DFT results

compound & functional & remark & static dielectric constant \\
\hline
amorphous Ge$_{26}$Se$_{56}$S$_{18}$ (at.%) & DFT-r2SCAN & a learned potential made the glass & 6.902 \\
amorphous Si$_{56}$C$_{31}$O$_6$H$_7$ (at.%, 2.171 g/cc) & DFT-r2SCAN & a learned potential made the glass & 13.178 \\
amorphous HfO$_2$–ZrO$_2$–La$_2$O$_3$ (59.3 mol% HfO$_2$, 34.9 mol% ZrO$_2$, 5.8 mol% La$_2$O$_3$) & DFT-r2SCAN & a learned potential made the glass & 22.831 \\
amorphous Si53Mg47 oxynitride with 48% N & DFT-r2SCAN & a learned potential made the glass & 8.585 \\